{"compound": "Cu2O", "space_group": "Pn-3m", "system": "(111) surface, 12.2 Å film", "observed": "Cu2O (Pn-3m): electron affinity 3.1 eV (approximate value)", "method": "HSEsol", "CBM depth below vacuum [eV]": 3.9}
{"compound": "rutile-type ZrO2", "space_group": "P42/mnm", "system": "(100) surface, 4.9 Å film", "observed": "ZrO2 (phase not stated): electron affinity 2.4 eV", "method": "HSE06@PBE", "CBM depth below vacuum [eV]": 2.8}
{"compound": "ScGaN2", "space_group": "P3m1", "system": "(11-20) facet, film thickness 6.8 Å", "method": "PBE", "CBM depth below vacuum [eV]": 2.5}
{"compound": "β-beryllium oxide", "system": "(001) facet, film thickness 8.1 Å", "observed": "BeO (P63mc): electron affinity 1.5 eV", "method": "WC", "CBM depth below vacuum [eV]": 0.8}